Calculated properties

crystal	symmetry	theory	result
Zr5CuZn4	P4/mmm	DFT (r2SCAN)	mean Bader basin volume (Zr) 16.7 Å³; mean Bader basin volume (Cu) 19.0 Å³; mean Bader basin volume (Zn) 19.7 Å³
HfZr2Ru5B2	P4/mbm	DFT (r2SCAN)	volume 14 Å³ per atom
Sc₂InC	R3̄m	DFT (r2SCAN)	electrons per atom (filled shells, Sc 3d) 1.7; electrons per atom (filled shells, In 5s) 1.3; band centre from the Fermi level (filled shells, In 5s) -4.92 eV; electrons per atom (filled shells, In 5p) 2.3; band centre from the Fermi level (filled shells, In 5p) -1.94 eV; electrons per atom (filled shells, C 2p) 3.5
YRu₂B₂	Fddd	DFT (r2SCAN)	field gradient Vzz (Y) -5.54 ×10²¹ V/m²; field gradient's asymmetry (Y) 0.42; field gradient Vzz (Ru) 10.7 ×10²¹ V/m²; field gradient's asymmetry (Ru) 0.72; quadrupole coupling size (Ru) 119 MHz; highest NQR line (Ru) 32.9 MHz
LaIrF6	P-31c	DFT (r2SCAN)	hole mass (along c) 9.0 m_e
WRh5	Cmmm	DFT (r2SCAN)	energy of formation -0.2 eV per atom
Cs5Au4Br	Immm	DFT (r2SCAN)	mean electron mass 0.62 electron masses
CdIn₂TiO₆	R3	r2SCAN with spin–orbit coupling	valence spin splitting 7 meV; conduction spin splitting 0.00 meV